Within PBE, Hf1 N2 Zr1 (space group P4/mmm, No. 123) (biaxial ε∥ = -0.8%, (001) plane) is found to have a lowest optical phonon at the zone centre (negative if imaginary) of 173.7 cm⁻¹. Li2Ba2Mg2O5 (space group P-3m1) was studied in MACE-MPA-0 (machine-learned potential), where its lowest optical phonon at the zone centre (negative if imaginary) equals 65.38 cm⁻¹. Within r2SCAN, LiPbGe (space group P63/mmc) is found to have a lowest optical phonon at the zone centre (negative if imaginary) of 25.68 cm⁻¹. Cu3 Sb2 (space group Pn-3m, No. 224) was studied in PET-OMat-S (machine-learned potential), where its lowest optical phonon at the zone centre (negative if imaginary) equals -46.03 cm⁻¹. Within LDA, PbGe3 (space group P3m1) (on the lattice of SnGe3) (remark: doubtful: differences from other cells or methods may come from unequal k-meshes, smearings or other settings) is found to have a lowest optical phonon at the zone centre (negative if imaginary) of 19.70 cm⁻¹. Al2 Ga1 Lu1 O6 (space group R3, No. 146) was studied in SevenNet-l3i5 (machine-learned potential), where its lowest optical phonon at the zone centre (negative if imaginary) equals 143.8 cm⁻¹. Within PET-OMat-S (machine-learned potential), As1 In3 P1 Sb1 (space group Cm, No. 8) is found to have a lowest optical phonon at the zone centre (negative if imaginary) of 29.58 cm⁻¹. CdBeF4 (space group Cmmm) was studied in PBEsol, where its lowest optical phonon at the zone centre (negative if imaginary) equals -387.2 cm⁻¹ and its mean electronic relative permittivity equals 2.595. K3 Nb2 O9 Ta1 (space group P4mm, No. 99) was studied in SevenNet-0 (machine-learned potential), where its lowest optical phonon at the zone centre (negative if imaginary) equals -109.5 cm⁻¹. Within PBE, InGaPAs (space group Pmm2) (-0.75% biaxial strain in the (001) plane) is found to have a lowest optical phonon at the zone centre (negative if imaginary) of 64.97 cm⁻¹. Within PBEsol, AlBNSb (space group R3m) is found to have a lowest optical phonon at the zone centre (negative if imaginary) of 77.14 cm⁻¹. Within PBEsol, magnesium phosphide (space group P-3m1, No. 164) is found to have a lowest optical phonon at the zone centre (negative if imaginary) of 162.3 cm⁻¹, a mean electronic relative permittivity of 9.302 and a long-wavelength refractive index (mean over directions) of 3.050.